Within r2SCAN, Sr substituting for Ca in CaAl2O4 in P21/m (1 in 4) is found to have a theoretical largest eigenvalue gap in the neighborhood of the Fermi level of 5.582 eV and a theoretical E_LUMO − E_HOMO of 5.582 eV.
The (11-20) face of Cl6LaNa3 in R-3 (7.0 Å slab) was studied in HSE06, where its IP equals 7.94 eV.
Within HSE06+D3(BJ), BiInS2Te in Pm is found to have a theoretical energy band gap of 1.02 eV.
A substitutional Mn impurity at the Cd site (Mn_{Cd}) in CdCu2GeTe4 in I-42m (1/5 substitution) was studied in r2SCAN, where its M_tot per cell equals 5 Bohr magnetons and its highest spin magnetic moment among all atomic sites equals 4.478 Bohr magnetons.
Within TM, Cd3LaMg2 in Amm2 (remark: doubtful: the cell and its end members may not have kept one structure) is found to have an excess enthalpy over a mechanical mixture of I4/mmm MgLa2 and I4/mmm MgCd2 of -86.00 meV atom⁻¹.
Ca2Ir3V in P6_3/mmc was studied in LDA, where its average DOS within approximately ±0.4 eV of the Fermi level equals 0.733 states/eV per atom.
A neutral Hf vacancy (site 2 of 2) in Hf2TaNbO8 in Cmm2 (24-atom cell, from the pure elements) was studied in HSE06 (remark: doubtful: it includes the strain energy of another functional's geometry), where its E_f equals 1.33 eV.
Within TPSS, HfO4Sn in Pnc2 (remark: doubtful: it includes the strain energy of another functional's geometry) is found to have an enthalpy of formation of -2.63 eV atom⁻¹.
Within PBEsol, Ag substituting for Ti in Ti2InN in P63/mmc (1 in 16) is found to have an average DOS within approximately ±0.4 eV of the Fermi level of 0.488 states/eV per atom.
ordered Mg0.5Cd0.5Te in I-42d was studied in r2SCAN, where its enthalpy of formation equals -0.81 eV atom⁻¹.
Within r2SCAN, Mg substituting for Ti in TiAl2 in I41/amd (25% Mg) is found to have an a of 3.965 Å, a unit-cell parameter c of 24.58 Å, an average nearest-neighbor distance at the 12-coordinate dopant site of 2.873 Å and a per-atom volume change ΔV/V0 of 2.547 %.
Cl5InLa4 in P-1 was studied in r2SCAN, where its a equals 4.079 Å, its lattice parameter b equals 9.049 Å and its unit-cell parameter c equals 9.398 Å.
ordered Cd0.6Zn0.4S0.2Se0.8 in Cm was studied in HSE06, where its theoretical largest eigenvalue gap in the neighborhood of the Fermi level equals 1.680 eV and its theoretical E_LUMO − E_HOMO equals 1.680 eV.
Within PBEsol, the (10-11) face of Ge6Mn6Zr in P6/mmm (11.5 Å slab) is found to have a specific surface energy of 1.86 J/m2.
Within optB88-vdW, SiTa3 in I-4 is found to have an average DOS within approximately ±0.4 eV of the Fermi level of 0.672 states/eV per atom.
Within MS0, a substitutional Sb impurity at the Se site (Sb_{Se}) (site 1 of 3) in selenium monosulfide in P1 (1/12 substitution) (remark: doubtful) is found to have a M_tot per cell of 1 Bohr magnetons.
The (100) face of paratellurite (tellurium dioxide) (12.1 Å slab) was studied in r2SCAN, where its conduction band minimum below the vacuum level equals 2.61 eV.
Within r2SCAN, a substitutional Bi impurity at the Te site (Bi_{Te}) in AgCuIn2Se2Te2 in C2 (1/8 substitution) is found to have an a of 8.619 Å, a lattice parameter b of 12.36 Å, a unit-cell parameter c of 6.138 Å, an average nearest-neighbor distance at the 4-coordinate dopant site of 2.825 Å and a per-atom volume change ΔV/V0 of 0.381 %.
Within PBEsol, a substitutional Ti impurity at the La site (Ti_{La}) in lanthanum stannate pyrochlore (1/8 substitution) is found to have an energy of substitution of 2.93 eV.
VSiGe in P3112 was studied in PBEsol, where its average DOS within approximately ±0.4 eV of the Fermi level equals 0.499 states/eV per atom and its excess enthalpy over a mechanical mixture of P6422 VSi2 and P6422 VGe2 equals 31.24 meV atom⁻¹.
The (10-10) surface of NpIrSn in P-62m (12.6 Å film) was studied in optPBE-vdW, where its net magnetic moment μ equals 1.14 μ_B/atom.
The (010) face of AlGa2Ru3 in Cmmm (6.3 Å slab) was studied in PET-OMat-S (machine-learned potential), where its specific surface energy equals 1.58 J/m2.
Within BEEF-vdW, the (001) surface of Fe4Co in Fmmm (9.9 Å film) is found to have a work function Φ of 4.91 eV.
Within r2SCAN, the (100) face of In8Sr in I4/mmm (4.9 Å slab) is found to have a work function Φ of 4.20 eV.
Within LDA, a neutral H interstitial in Ti6CoGa2 in P-62m (27-atom cell, from the pure elements) (remark: doubtful: it includes the strain energy of another functional's geometry) is found to have an E_f of -1.03 eV.
A neutral F vacancy (site 2 of 3) in PdGaF6 in P-1 (32-atom cell) was studied in r2SCAN, where its average outward relaxation of the first-neighbor shell around the defect equals 0.045 Å and its maximum atomic displacement in the host lattice equals 0.393 Å.
Within r2SCAN, a neutral F vacancy (site 3 of 4) in TlInTiF6 in Cm (36-atom cell, from the pure elements) is found to have an E_f of 5.04 eV.
Within HSE06, the (100) face of Ni2Pt in C2/m (11.6 Å slab) (remark: doubtful: the cells may be in different spin or electronic states, so their differences needn't come from the stated change) is found to have a work function Φ of 4.38 eV.
Within r2SCAN+D3(BJ), OSSb2Se in C2/m is found to have an a of 11.23 Å, a lattice parameter b of 4.069 Å and a unit-cell parameter c of 10.27 Å.
Within r2SCAN+SOC, Ir substituting for Pt in Y4PtAl3 in Pmm2 (1 in 4) is found to have an energy of substitution of 0.78 eV.
Au4ScSr2YZn4 in C2/m was studied in PBEsol, where its Y–neighbour distance averaged over the 12 closest atoms equals 3.011 Å and its Sc–neighbour distance averaged over the 12 closest atoms equals 2.974 Å.
ordered Hf0.5Ti1.5Pt3 in Amm2 was studied in MACE-MPA-0 (machine-learned potential), where its highest Γ-point phonon frequency of the simulation cell equals 227.6 cm-1 and its excess enthalpy over a mechanical mixture of I4/mmm Hf2Pt3 and I4/mmm Ti2Pt3 equals 5.770 meV atom⁻¹.